Calculated properties

| Crystal | System | Theory | Remark | Result |
|---|---|---|---|---|
| 2H-WSe₂:F (P63/mmc, [F] = 6.7×10²⁰ cm⁻³, 2.08% of Se sites) | bulk, supercell with neutral dopants, fixed undoped r2SCAN+rVV10 lattice, Wyckoff site symmetry m, spin-orbit coupling omitted | TASK on r2SCAN+rVV10 geometries | not checked against measurements; another form is close in energy, and other methods may prefer it | magnetic moment per dopant atom 1 μB; site-projected magnetic moment of F 0.04 μB; moment carried by the atoms neighbouring fluorine 0.89 μB |
| a-GeS₂ | one CO molecule, at the bottleneck of one simulation cell, centered 2.85 Å from the nearest atom of the unperturbed glass, shortest guest–host contact C···S 3.21 Å | r2SCAN+rVV10 | a learned potential made the glass; the barrier is only a lower bound for its path | length of the activated jump 2.4 Å; maximum net displacement of a glass atom in the jump over the barrier 0.3 Å; Em of that single hop from its higher-energy site (coarser settings) 0.84 eV; ΔE‡ for that one hop from the deeper to the shallower site (coarser settings) 0.92 eV |
| indium zinc oxide (amorphous, 5 In per 1 Zn) | O atom (bonded to 3 In and 2 Zn; 3.41 Å from the defect) at interstitial H (charge +1; as a hydroxyl; nearest metals Zn at 2.4 Å, In at 2.7 Å, In at 2.8 Å, In at 3.0 Å and In at 3.5 Å) | HSE06 on r2SCAN geometries | such values missed their lab check; a learned potential made the glass | ¹⁷O NMR quadrupolar coupling parameter C_Q 1.84 MHz |
| EtOH adsorbed on GaN(0001), with three Cl for every four top Ga atoms | associative (non-dissociative) adsorption at 0.95 nm⁻² | rev-vdW-DF2//r2SCAN+rVV10 | not checked against measurements; the slab has an unscreened polarization field; a bond of the surface opens | adsorption energy, negative when adsorption is favourable -0.51 eV |
| the reactant complex of the gas-phase protolysis Hf(NH2)2I2 + NH3 → Hf(NH2)3I + HI | singlet | ωB97X-D3(BJ) | - | d(H–I) for the bond formed by the reaction 3.34 Å; H–I Mayer BO (bond made in the reaction) 0.00 |
| reaction Pt(CH3)2(cod)(g) + 2 HCHO(g) → Pt(s) + 5 C2H2(g) + 2 CO(g) + 6 H2(g) | cod: 1,5-cyclooctadiene | optB88-vdW//rev-vdW-DF2 | this method missed its lab check, putting depositions too far uphill | ΔE_elec of reaction 13.02 eV; Gibbs free energy change at 200 °C for gaseous reactants and products each at 1 bar 4.47 eV; Gibbs free energy change at 300 °C for gaseous reactants and products each at 1 bar 3.02 eV; Gibbs free energy change at 400 °C for gaseous reactants and products each at 1 bar 1.55 eV |
| dissociation of adsorbed RuCl₄ into adsorbed RuCl₃ and Cl on CO-precovered Ru(0001) (7.9 CO per nm²) | supercell area of 1.02 nm² | RPBE//rev-vdW-DF2 | the top lies below the separated reactants or products | barrier height from the adsorbed reactant to the transition state -0.18 eV; ETS relative to the gas-phase reactant -0.28 eV; ETS(covered) − ETS(clean), both relative to the gas phase 3.34 eV |
| first intermediate in the aqueous oxidation of the Si-P bond of Si(OH)3-PH2 (a cluster model of phosphorus-doped silicon) by HO2⁻ | 3 further explicit waters, etchant at 1 mol/L, multistep oxidation; at this point: adduct | ωB97M-V/SMD//B3LYP-D4 | - | Wiberg index of the scissile Si–P bond to the leaving group 0.81; partial charge on the central Si from IAO population analysis 1.61 e; IAO charge on the leaving P -0.25 e |
| bare Pd(111) surface | ordered monolayer of the phosphonic acid C10H6F17O3P (R-PO(OH)2 → RPO3H* + ½ H2, R = 1H,1H,2H,2H-perfluorodecyl), 3.05 × 10¹⁴ molecules/cm², 1 per cell | rev-vdW-DF2 | this kind of calculation missed its lab check; r2SCAN+rVV10's magnetism here may be an artefact | SAM thickness (uncoated surface's top atom to molecules' top atom, H atoms excluded) 13.4 Å |
| 4H-silicon carbide | Pd substitutional on Si, 4H polytype, charge -1, spin 3/2, on the hexagonal site of Si, about C3v symmetry, nucleus: Si with 4 C at 1.87 to 1.89 Å, 6.18 Å from the atom with the most spin, mean of 3 alike | PBEsol on HSE06 geometries | the isotropic part lacks core polarization | isotropic hyperfine constant a(²⁹Si) -2.54 MHz; b(²⁹Si) (A∥ = a + 2b) -0.21 MHz |
| monoclinic gallium oxide | pair made of a Li substitutional on Ga and a F substitutional on O, charge +1, spin 1, on the Ga site with 4 O at a mean 1.84 Å and the O site with 3 Ga at a mean 1.91 Å, about Cs symmetry, nucleus: Ga with 4 O at 1.82 to 1.89 Å, 1.89 Å from the atom with the most spin, mean of 2 alike | PBEsol on HSE06 geometries | the sign means little, as η is near 1 | ⁶⁹Ga quadrupole coupling constant 17.9 MHz |
| In-Ga-Zn oxide (amorphous, 1:1:4 metal atomic ratio) | O atom (bonded to 1 Ga and 2 Zn; 2.54 Å from the defect) at an O vacancy with one H 3.6 Å away (charge -1; as H on metal; the missing O was bonded to 2 In and 2 Zn; the metals nearest to the vacant site are In at 1.8 Å, In at 2.1 Å, Zn at 2.3 Å, Zn at 2.4 Å and In at 3.5 Å) | LAK on r2SCAN geometries | such values missed their lab check; a learned potential made the glass; it may ionize in a larger cell; metals trap two of the electrons, and in HSE06 such forms are almost never as stable as charge +1 | ¹⁷O NMR quadrupolar coupling parameter C_Q 4.48 MHz |